Calculations on a (010) slab of cobalt nickel fluoride CoNiF4 (Cmmm, No. 65) (10.0-Å-thick slab) with PBE yield a specific surface energy of 0.5 J/m². With PBEsol, we obtain for the (100) surface of Tl2PbSnTe4 (C2/m) (22.2 Å film) a specific surface energy of 0.3 J/m².